formula  space group  system  method  remark  result
cubic CoSn  Pm3̄m, cubic  on the lattice of CoAl  r2SCAN+SOC  doubtful  largest spin moment on one atom 0.314 μB
monoclinic MnPtSe₄  C2/m, monoclinic  -  HSE06  -  largest spin moment on one atom 3.820 μB
monoclinic Na₂InNiF₈  P2/m, monoclinic  on the lattice of Ag2InNiF8  r2SCAN+rVV10  -  largest spin moment on one atom 0.923 μB
trigonal BaMnOsO₆  P312, trigonal  -3% biaxial strain in the (0001) plane  PBEsol+U  -  largest spin moment on one atom 2.982 μB
trigonal RbCrVCl₆  P3̄1c, trigonal  +1.5% biaxial strain in the (0001) plane  r²SCAN  -  largest spin moment on one atom 3.124 μB; energy relative to the unstrained cell 1.976 meV/atom; mean in-plane stress, positive in tension 0.804 GPa
orthorhombic praseodymium bromide (PrBr₃)  Cmcm, orthorhombic  -  TASK  -  largest spin moment on one atom 1.887 μB
TiCuAgF8  P3m1  -  HSEsol  -  largest spin moment on one atom 0.871 μB
tetragonal AgTlCoCl₄  I4̄, tetragonal  spins up-up-down  r²SCAN  -  largest spin moment on one atom 2.573 μB; energy relative to the parallel start 0.776 meV per Co atom